First-principles data

Calculations on a loss peak (mostly the O-H stretch of OH bonded to Si; the lower in wavenumber of 2 such) in the infrared difference spectrum (after less before, reacting groups only, field normal to the surface, 20 cm-1 line width) of the step O-H* + Si2Cl6 → O-Si(SiCl3)Cl2* + HCl (SiCl3 = trichlorosilyl) on a-SiO2 with 4.1 surface OH sites per nm² (cell area 1.5 nm²) with r2SCAN+rVV10 (remark: not checked against measurements; one small patch, and a learned potential made the glass; the product may have lower forms) yield an infrared intensity lost (per cell, as that of one line of the same height) of 5.3 km/mol. With r2SCAN+rVV10, we obtain for a loss peak (mostly the umbrella of CH3 bonded to Si) in the infrared difference spectrum (after less before, reacting groups only, field normal to the surface, 20 cm-1 line width) of the step SiH2CH3* → SiH* + CH4(g) (at two bonded surface atoms (Si-SiH2CH3 and Si-H)) on otherwise H-passivated (110) surface of Si (cell area 1.3 nm²) (remark: not checked against measurements; this method's intensities are noisy on Si and Ge, and weak ones by twofold or more; the product may have lower forms) an infrared intensity lost (per cell, as that of one line of the same height) of 2.1 km/mol. With r2SCAN+rVV10, we obtain for a loss peak (mostly the bend of NH bonded to two Si) in the infrared difference spectrum (after less before, reacting groups only, field normal to the surface, 20 cm-1 line width) of the step N-H* + SiMe3Cl → N-SiMe2Cl* + CH4 on β-Si3N4(0001) surface terminated with 6.0 NH2 and 6.0 NH per nm² (cell area 1.5 nm²) (remark: not checked against measurements; the product may have lower forms) an infrared intensity lost (per cell, as that of one line of the same height) of 8.9 km/mol.